Simulation summary

compound; space group; theory; average distance between Ag and its 2 nearest neighbours [Å]; average distance between Cu and its 2 nearest neighbours [Å]
monoclinic CuAgAu₂O₄; P2₁/m; rev-vdW-DF2; 2.082; 1.834